nickel trialuminide (space group Pnma, No. 62), D0_11 (Fe3C-type), axes ordered c < a < b, relaxed shear in the (110)[001] system by DFT-r2SCAN → true stress in shear at 1.4% strain 1.18 GPa, true stress in shear at 3.5% strain 2.91 GPa, true stress in shear at 7% strain 5.48 GPa, true stress in shear at 8.8% strain 6.46 GPa, true stress in shear at 10.5% strain 7.37 GPa, true stress in shear at 12.2% strain 8.20 GPa